Computed values

L10 MnAl, -0.8% equibiaxial strain in (110) by HSE → net spin moment 1.83 Bohr magnetons per atom
Cu1 Hf1 Pt2 (space group I4/mmm, tetragonal) by GGA-PBEsol → heat of formation -0.87 eV/atom